We ran r²SCAN+rVV10 on LaTe5 [P4/nmm, #129] and found that its mean plasma frequency within the layers is 8.32 eV.